DFT results

Q: What does PBEsol+DMFT give for intermetallic NdFe4Al8 (I4/mmm)?
A: The maximum long-time d-shell magnetic moment in the paramagnetic phase is 0.994 μB and the largest instantaneous d-shell magnetic moment is 1.925 μB.